Q: What does RPBE give for diffusion of the Al vacancy along the coincidence interface of RuAl(110) with O-terminated α-quartz SiO2(0001) (matched at 10:6 surface cells, rotated by 0°, SiO2 strained by 1.1% and -1%) (remark: the same calculation in r2SCAN missed its lab check; an idealized interface; may depend on the cell's width; not relaxed in its magnetic state; the interface was relaxed in a higher electronic state)?
A: The defect formation energy at the boundary minus that of the same defect in bulk RuAl is -2.45 eV.

Task: estimate the DFT-r2SCAN result for diffusion of the pair of substitutional S and a vacancy on Ru sites along the Σ7 (321)[-111] symmetric tilt grain boundary in CsCl-type RuAl (remark: not checked against measurements; the defect's lowest form includes an antisite, and might come apart).
Answer: defect formation energy at the boundary minus that of the same defect in bulk RuAl -1.50 eV